First-principles data

r2SCAN+rVV10 predicts that Ta(NMe2)5 adsorbed on bare TiN(100) (coverage 0.86 per nm², intact) has a length of the shortest adsorbate-to-surface N-Ti bond of 2.19 Å, a length of the shortest adsorbate-to-surface Ta-N bond of 2.22 Å, a length of the shortest adsorbate-to-surface H-Ti bond of 2.15 Å, a largest change in Ta–N bond distance upon adsorption of 0.345 Å, a largest change in C–N bond distance upon adsorption of 0.031 Å and a largest change in C–H bond distance upon adsorption of -0.020 Å.